* hexagonal SrPdTe (P-6m2, No. 187), (11-20) surface, 6.9 Å thin film: sX-LDA (remark: doubtful: this k-mesh is coarse for a metal) ionization potential 4.45 eV
* rhombohedral HoOF (R-3m, No. 166), (10-11) surface, 6.4 Å thin film: HSE06 ionization potential 8.19 eV
* K2MgGeSe4, (100) film, ~12 Å thick, indexed on the ordered crystal's axes, outermost Se replaced by Te: vdW-DF ionization potential 5.59 eV
* orthorhombic CdHg4Se3Te2 (Imm2, No. 44), (100) surface, 8.9 Å thin film: LDA ionization potential 5.43 eV
* tetragonal ZnSe (P42/mnm, No. 136), (101) surface, 10.4 Å thin film: LDA ionization potential 5.90 eV [expt.: ZnSe (phase not stated): ionisation energy = 6.82 eV (photothreshold)]
* trigonal Y2CF2 (P-3m1, No. 164), (11-20) surface, 5.4 Å thin film: HSE06 ionization potential 3.13 eV
* orthorhombic SrNiF4 (Cmc21, No. 36), (010) surface, 21.5 Å thin film: r2SCAN+rVV10 (remark: not the ground state) ionization potential 6.07 eV
* cubic Rb3RhH6 (Fm-3m, No. 225), (110) surface, 12.2 Å thin film: HISS ionization potential 5.06 eV
* cubic Fr2PdBr6 (Fm-3m, No. 225), (111) surface, 18.6 Å thin film: PBEsol ionization potential 6.02 eV
* tetragonal Rb2SiH5F (I4mm, No. 107), (100) surface, 11.4 Å thin film: HSE06 ionization potential 4.97 eV
* monoclinic Hg2Zn3S4Se (Cm, No. 8), (010) surface, 5.9 Å thin film: vdW-DF-cx ionization potential 5.62 eV
* AlP3, (10-11) film, film thickness ~10 Å: PBEsol ionization potential 4.63 eV